Calculated properties

With r²SCAN on PBEsol geometries, we obtain for randomly distributed Ta_Mo substitutional defects in cubic Mo (Im-3m) (6.0 per 100 lattice sites) an approximate Mo share of the projected DOS at the Fermi level of 95 % and an approximate Ta share of the projected DOS at the Fermi level of 5 %. With r²SCAN on PBEsol geometries, we obtain for randomly distributed F_Co substitutional defects in cubic CoSi2 (Fm-3m) (12.1 per 100 lattice sites, or 36% of the Co sites) (remark: the lattice partly rebuilt itself on relaxing; a cell changed shape, which a film might not allow) an approximate Co share of the projected DOS at the Fermi level of 60 %, an approximate Si share of the projected DOS at the Fermi level of 37 % and an approximate F share of the projected DOS at the Fermi level of 3 %. With r²SCAN on PBEsol geometries, we obtain for randomly distributed Zr_Si substitutional defects in orthorhombic NiSi (Pnma) (6.2 per 100 lattice sites, or 12% of the Si sites) (remark: many defects may have changed form on relaxing; a cell changed shape, which a film might not allow) an approximate Ni share of the projected DOS at the Fermi level of 75 %, an approximate Si share of the projected DOS at the Fermi level of 14 % and an approximate Zr share of the projected DOS at the Fermi level of 11 %. With r²SCAN on PBEsol geometries, we obtain for O atoms randomly occupying interstitial sites in orthorhombic TiSi2 (Cmcm) (12.1 per 100 lattice sites, begun on the site that a later DFT search found) an approximate Ti share of the projected DOS at the Fermi level of 79 %, an approximate Si share of the projected DOS at the Fermi level of 18 % and an approximate O share of the projected DOS at the Fermi level of 3 %. With r²SCAN on PBEsol geometries, we obtain for randomly distributed Nb_Sc substitutional defects in cubic Al3Sc (Pm-3m) (2.9 per 100 lattice sites, or 12% of the Sc sites) an approximate Sc share of the projected DOS at the Fermi level of 57 %, an approximate Al share of the projected DOS at the Fermi level of 28 % and an approximate Nb share of the projected DOS at the Fermi level of 14 %.